DFT results

Compound; Case; Theory; Remark; O 1s XPS peak position on a binding-energy scale zeroed at the adsorbate-free surface's vacuum level and calibrated with one measured line [eV]; O 1s BE shift from the substrate signal [eV]
α-cristobalite SiO2(101) with 4.9 single silanols per nm²; "O atom (in C4H15HfN2O3Si; bonded to H and Hf; one of 2 alike) of the adsorbed product of the step Hf-O-H* + SiH(NMe2)3 → Hf-O-SiH(NMe2)2* + HNMe2 (earlier: HfCl4 binds at O-H and loses Cl as HCl, then H2O replaces the grafted group's Cl with OH, releasing HCl (three times)), coverage 0.61 per nm²"; PBEsol ΔSCF on r2SCAN+rVV10 geometries; "its lab check passed, but had no case like this; the product may have lower forms"; 537.61; -0.33